Calculated properties

- TiCl4 adsorbed on the clean Ni(100) surface, adsorbed without dissociation, 1.04/nm²: vdW-DF2 shortest bond from adsorbate Ti to surface Ni 2.21 Å